| Compound | Symmetry | System | Functional | Remark | Result |
|---|---|---|---|---|---|
| amorphous HfO2 with 6.7 OH per nm² | - | Zr atom (in C6H18N3Zr; bonded to 3 N, and to 3 O of the surface) of the adsorbed product of the step O-H* + Zr(NMe2)4 → O-Zr(NMe2)3* + HNMe2, coverage 0.84 per nm² | r2SCAN ΔSCF on r2SCAN+rVV10 geometries | its lab check passed, but had no case like this; one small patch, and a learned potential made the glass; its calibration, in a metal, may not carry over; the product may have lower forms; less sure for a transition metal in a compound | Zr 3d5/2 binding energy (referenced to the vacuum level of the adsorbate-free surface, calibrated to one measured line) 184.93 eV |
| pristine cobalt (0001) substrate | - | C atom (bonded to 2 H, C and Al; C-C 1.53 Å, C-Al 2.03 Å) of intact adsorbed AlEt3, surface coverage 1.19 nm⁻² | PBEsol ΔSCF on r2SCAN+rVV10 geometries | its lab check passed, but had no case like this; partly dissociated, with a bond stretched by over 18%; at best metastable, as a reacted form is lower | BE(C 1s) relative to the Fermi edge with single-line experimental calibration 283.28 eV |
| H/Si(111) (1 ML, one H on each top Si) | - | C atom (in C2H2F3O2; bonded to H, 2 O and C) of reacted CF3COOH (turned into C2H2F3O2 (with H from the slab, on Si)), surface coverage 0.87 nm⁻² | HSE06 ΔSCF on r2SCAN+rVV10 geometries | not checked against measurements; other products may be lower | C 1s core-level shift (CLS) from the line of C with bonds to 2 O and to C in gas-phase CF3COOH -3.31 eV |
| one Ag interstitial in porous carbon-doped oxide (SiCOH) with a methyl-to-Si ratio of 2/3 | - | net charge +2, Fermi energy at midgap, cell average over ground-state sites | PBEsol on r2SCAN geometries | not checked against measurements; the glass is a bond-switching model | solution energy referenced to bulk Ag 6.04 eV; solution energy with a gas-phase Ag atom as reference 2.95 eV |
| In2O3 (amorphous) | - | O atom (neighbours In at 2.08 Å (which has 5 O), In at 2.16 Å (5 O), In at 2.23 Å (5 O), In at 2.24 Å (4 O); 2.61 Å from the defect) at an O vacancy (charge 0; the missing O was bonded to 4 In; nearest metals In at 1.7 Å, In at 2.0 Å, In at 2.3 Å, In at 2.7 Å and In at 3.4 Å) | r2SCAN with a full core hole | such values missed their lab check; a learned potential made the glass | O K-edge absorption onset shift relative to the same atom without the defect -0.13 eV; ΔE_centroid (O K-edge XAS, relative to the same atom without the defect) 0.17 eV |
| orthorhombic PbZrO3 | - | substitutional manganese impurity at the zirconium site (Mn_Zr) | r²SCAN | - | QTAIM charge of the Mn atom with the defect in the +3 charge state 2.02 e; QTAIM charge of the Mn atom with the defect in the 0 charge state 1.99 e; QTAIM charge of the Mn atom with the defect in the -1 charge state 1.81 e; QTAIM charge of the Mn atom with the defect in the -2 charge state 1.52 e |
| ordered Hf0.5Zr0.5O2 | Pc | substitutional nitrogen impurity at the oxygen site paired with a substitutional scandium impurity at the hafnium site (N_O–Sc_Hf), polar orthorhombic phase, Hf and Zr in alternate (001) planes, charge +1, at a 3-fold site of O, C1 symmetry, local vibrational mode: the only one, mainly a stretch of O-N | HSE06 at r2SCAN's lattice | its lab check passed, but had no case like this | harmonic vibrational frequency 1039 cm^-1 |
| densified SiO2 glass | - | reaction Si-O + NH3 → Si-NH2 + H-O of one molecule with one Si-O bond, a single 1.63 Å bond, picked for its low product energy, between the attacked Si (bound to 4 O) and the leaving O (bound to 2 Si, bond angle 138°) | r2SCAN on r2SCAN+rVV10 geometries | barely checked against measurements; the glass is a bond-switching model; probably about 0.2 eV too low, to judge by coupled cluster on molecules | TS energy (relative to the isolated molecule and bare glass) 1.37 eV |
| amorphous InGaZnO4 (cooled at 3 K/ps) | - | Ga atom (bonded to 4 O at 1.84 to 1.87 Å), defect-free, quenched sample 6 | LAK on r2SCAN geometries | such values missed their lab check; a learned potential made the glass | ⁷¹Ga quadrupolar coupling constant C_Q 10.9 MHz |
| H-covered (000-1) surface of InN | - | reaction Mg(C5H5)2(g) + H* → MgC5H5* + C5H6(g) (exchange with a surface group; the molecule's C atom bonds to the surface group's H atom, and the rest of the molecule stays on the surface) at a surface N atom, H adatoms at 0.75 per surface atom, 1.30 nm² cell | transition-state theory on HSE06-D3(BJ)//r2SCAN+rVV10 | not checked against measurements; a lower path may exist; the saddle may be that of another motion | log10 of the rate constant in s⁻¹ from the adsorbed state at 400 °C 1.7; log10 of the rate constant in s⁻¹ from the adsorbed state at 550 °C 3.8; log10 of the rate constant in s⁻¹ from the adsorbed state at 700 °C 5.2 |
| monoclinic ZrO2 | P2_1/c | substitutional palladium impurity at the zirconium site (Pd_Zr), charge -3, spin 1/2, about C1 symmetry, nucleus: O with 2 Zr at 1.96 to 2.05 Å and 1 Pd at 2.16 Å, 2.16 Å from the atom with the most spin | DD-PBE0 on HSE06 geometries | - | isotropic part of the ¹⁷O hyperfine tensor -54.1 MHz; ¹⁷O anisotropic HFCC A_aniso (A∥ = A_iso + 2A_aniso) -7.42 MHz; ¹⁷O quadrupole coupling constant -1.26 MHz; atomic spin population (Voronoi partitioning) 0.051 electrons |
| clean GaN(10-10) slab | - | surface Ga atom (bonded to 3 N, and to I of the adsorbate; 0.2 Å below the adsorbate-free surface's top heavy atom; one of 2 alike) beside intact adsorbed SiH2I2, surface coverage 1.01 nm⁻² | r2SCAN ΔSCF on r2SCAN+rVV10 geometries | its lab check passed, but had no case like this; its calibration, in a metal, may not carry over; at best metastable, as a reacted form is lower | Ga 2p3/2 binding energy (referenced to the vacuum level of the adsorbate-free surface, calibrated to one measured line) 1122.10 eV |
| few-layer MoS2 (N = 6) with AbA BcB CaC BcB CaC AbA stacking | - | registry given bottom first, anions in caps | r2SCAN+rVV10 | not checked against measurements | per-interface interlayer cohesive energy 22.18 meV/Å^2 |
| zinc-blende GaAs | F-43m | substitutional silicon impurity at the arsenic site paired with a substitutional silicon impurity at the arsenic site (Si_As–Si_As), charge -1, spin 1/2, about C2v symmetry, nucleus: As with 4 Ga at 2.45 to 2.49 Å, 4.01 Å from the atom with the most spin, mean of 2 alike | HSE | probably depends on the cell's size; the isotropic part lacks core polarization; in a test radical the isotropic part was over 25% off the all-electron value | ⁷⁵As isotropic hyperfine coupling constant a_iso 19.8 MHz; axial component T of the As-75 hyperfine tensor (A∥ = a_iso + 2T) 19.7 MHz |
| the reaction SiH3Cl* → SiH2Cl* + H* on Si-terminated IrSi(011) (axes b < a < c) precovered with 19.1 Ir per nm² | - | 1.57 nm² cell | harmonic transition-state theory on RPBE//rev-vdW-DF2 | the saddle is mainly another motion than the bond's breaking | log10 γ at 300 °C, γ = reaction probability per gas-surface collision -5.5 |
| Rh_Ru defect 4.2 Å below the Ru(0001) surface | - | - | rev-vdW-DF2 | this method missed its lab check on pure metals | Rh-for-Ru substitution energy vs. solid rhodium and ruthenium -0.05 eV |
| slab model of the monoclinic ZrO2 (-111) surface (P21/c, free-standing, 6 cation layers) | - | bare, 1 Ce replacing Zr per 44 Å² cell, dopants in the second cation layer of the film | r2SCAN on r2SCAN+rVV10 geometries | not checked against measurements | incorporation energy per Ce dopant from fluorite-structure CeO2, with monoclinic ZrO2 as by-product 0.816 eV per Ce; change in vacuum-level offset upon doping (face nearer the dopants minus far face) -0.02 eV |
| SiMe3(NMe2) adsorbed on AlN(10-10), with one NH2 on each top Al and one H on each top N | - | coverage 1.08 per nm², intact | rev-vdW-DF2//r2SCAN+rVV10 | not checked against measurements | adsorption energy E_ads (negative = exothermic) -0.51 eV |
| beta-Si3N4 | - | substitutional magnesium impurity at the silicon site paired with oxygen in an interstitial position (Mg_Si–O_i), charge -1, spin 1/2, about Cs symmetry, nucleus: Mg with 4 N at 1.91 to 2.22 Å and 1 O at 2.25 Å, part of the defect, 2.25 Å from the atom with the most spin | r2SCAN on HSE06 geometries | the isotropic part lacks core polarization | isotropic part of the ²⁵Mg hyperfine tensor 2.00 MHz; ²⁵Mg axial hyperfine parameter b (A∥ = a + 2b) -0.21 MHz |
| MgO | Fm-3m | F on O's site next to Ti on Mg's site, charge +1, spin 1, about C4v symmetry, nucleus: O with 6 Mg at 2.09 to 2.10 Å, 4.69 Å from the atom with the most spin, mean of 4 alike | PBEsol on HSE06 geometries | - | isotropic part of the ¹⁷O hyperfine tensor -0.67 MHz; ¹⁷O anisotropic HFCC A_aniso (A∥ = A_iso + 2A_aniso) -0.15 MHz; ¹⁷O quadrupole coupling constant -0.02 MHz; atomic spin population (Voronoi partitioning) 0.001 electrons |
| single Sc atom on freestanding pristine monolayer GaSe | - | - | rev-vdW-DF2 on r2SCAN+rVV10 geometries | not checked against measurements; a trap on the path costs more to leave | activation energy for penetration of the sheet from the site where it lands 0.90 eV |
| cubic CdTe | F-43m | Na on Cd's site at the Te core of the Frank partial of interstitial type, Burgers vector b = 1/3⟨111⟩, dislocation line ∥ ⟨110⟩, stacking fault plane (111), most stable core found, defect spacing along the line 18.5 Å | HSE06 on r2SCAN geometries | the same calculation in r2SCAN missed its lab check in Si; includes the potential of a charged line, which depends on the cell | Eb to the dislocation (q = -1, Eb > 0 attractive) 0.57 eV |
| amorphous gallium zinc oxide with an atomic Ga:Zn ratio of 1:1 | - | O atom (bonded to 2 Ga and 1 Zn; to 2 Ga and 2 Zn without the defect; 2.19 Å from the defect) at an O vacancy (charge +2; the missing O was bonded to 2 Ga and 2 Zn; nearest metals Ga at 2.2 Å, Zn at 2.4 Å, Zn at 2.5 Å, Ga at 2.6 Å and Ga at 3.2 Å) | r²SCAN | not checked against measurements; a learned potential made the glass; without the cell's charged background, about 0.2 eV higher per unit of positive charge; with the core hole its sign may differ | O 1s binding energy shift in the initial-state approximation, relative to the O mean in the pristine film 0.50 eV; ΔEB(O 1s, initial state) with respect to the same site in the defect-free cell 0.70 eV |
| Si–N scission in SiCN by F⁻(aq) with NH4⁺(aq) (cluster model: Si(CH3)(NH2)2-NHSiH3) | - | with 3 extra water molecules treated explicitly, 1 mol L⁻¹ preassembled etchant, via an associative pathway | ωB97M-V/SMD//B3LYP-D4 | this method missed its lab check; probably overstates the barrier, as another protonated group would leave first; ωB97M-V's Si-N barriers are far below those from measured etch rates | contribution of the gas-phase electronic energy to Δ‡G at T = 25 °C 81.2 kJ mol⁻¹; solvation contribution to the Gibbs free energy of activation (implicit solvent, 25 °C) -14.7 kJ mol⁻¹; ZPE contribution to ΔG‡ at 25 °C -8.2 kJ mol⁻¹; thermal enthalpy contribution to the Gibbs free energy of activation at 25 °C -4.7 kJ mol⁻¹; entropic contribution (−TΔS‡) to the Gibbs free energy of activation at 25 °C 11.4 kJ mol⁻¹ |
| hydrolysis of SiF3–OSiF3 (a cluster mimicking SiO2) at the Si–O bond promoted by H3PO4(aq) | - | 3 additional explicit water molecules, 1 M etchant, associative mechanism | ωB97M-V/SMD//B3LYP-D4 | this method missed its lab check; in ωB97M-V/SMD it lies below a neighboring minimum, so is no barrier from that side | ΔG(TS2, 2 H transfers) vs. separated reactants at 25 °C -2.0 kJ mol⁻¹ |
| one adsorbed Bi atom on an W(211) substrate | - | - | RPBE | the same calculation in r2SCAN+rVV10 missed its lab check on barriers | activation energy for adatom hopping along the easiest direction 0.286 eV; Ed (hopping, second easiest direction) 1.112 eV |
| alpha-quartz GeO2 | P3121 | Al on Ge's site next to P on Ge's site, charge 0 | r²SCAN | such values missed their lab check | oxygen 1s initial-state core-level shift (CLS) in binding energy with respect to the pristine crystal, for the one atom with the lower value among 2 inequivalent types 2.9 Å from the center of the defect -1.30 eV; initial-state chemical shift of the oxygen 1s binding energy, referenced to the perfect lattice, for the atom with the higher value of 2 distinct kinds lying 2.9 Å from the centre of the defect 0.12 eV; initial-state chemical shift of the germanium 2p binding energy for one atom 3.5 Å from the centre of the defect, referenced to the perfect lattice 0.47 eV; initial-state chemical shift of the germanium 2p binding energy for one atom 3.6 Å from the centre of the defect, referenced to the perfect lattice -0.47 eV; initial-state chemical shift of the germanium 2p binding energy for one atom 3.8 Å from the centre of the defect, referenced to the perfect lattice 0.47 eV; initial-state chemical shift of the germanium 2p binding energy for one atom 3.9 Å from the centre of the defect, referenced to the perfect lattice -0.47 eV |
| gas-phase abstraction by O from the copper amidinate Cu(iPr-amd), yielding Cu(CH3CH(CH3)NC(CH2)NCH(CH3)CH3) and OH | - | iPr-amd: N,N'-diisopropylacetamidinate | ωB97M-V//ωB97X-D3(BJ) | this method missed its lab check on activation energies; the saddle lies below the separated products | enthalpy of activation at 298 K (triplet pathway, from separated reactants) -107.5 kJ mol⁻¹ |
| corundum (Al2O3) | - | substitutional carbon impurity at the aluminum site paired with a substitutional lanthanum impurity at the aluminum site (C_Al–La_Al), charge -2, spin 1/2, about C1 symmetry, nucleus: La with 10 O at 2.13 to 3.09 Å and 1 C at 2.78 Å, part of the defect, 2.78 Å from the atom with the most spin | r2SCAN on HSE06 geometries | the isotropic part lacks core polarization | ¹³⁹La isotropic hyperfine coupling constant -6.71 MHz; anisotropic ¹³⁹La hyperfine coupling constant b (A∥ = a + 2b) 1.85 MHz |
| reaction Mo(PhEt)2* → Mo(cyclo[C(CHCH3)CHCHCHCHCH])(PhEt)* + H* on Mo(321) precovered with 0.6 PhEt per nm² | - | 1.67 nm² cell, PhEt: ethylbenzene | r2SCAN+rVV10//rev-vdW-DF2 | the same calculation in rev-vdW-DF2 missed its lab check on clean surfaces' barriers; an adsorbate's ring lies on the surface, and has nearly left its metal | ETS − EIS, with the adsorbed reactant as initial state 0.54 eV |
| bare rutile SnO2(110) | - | ordered monolayer of the sulfonic acid C18H38O3S (R-SO3H → RSO3* + H*, R = octadecyl, H* on a surface anion), 2-molecule cell, 4.66 molecules/nm² | BEEF-vdW on rev-vdW-DF2 geometries | this kind of calculation missed its lab check; sensitive to the slab's thickness; such changes were mostly too negative; not every molecule is bonded to the surface | WF shift vs. uncoated substrate (flat-band vacuum-level step) -1.14 eV |
| the aqueous cleavage of the Si-O bond of SiF3-OSi(OH)3 (a cluster model of SiO2) by water | - | 6 further explicit waters, in pure water, associative path | PBE0-D3(BJ)/SMD//B3LYP-D4 | this method missed its lab check | ΔG‡ at 25 °C (maximum rise in G from the reactants or any prior minimum) 32.3 kJ mol⁻¹; decadic logarithm of the Eyring–Polanyi rate per bond in s⁻¹ at 25 °C in neat water 7.1 |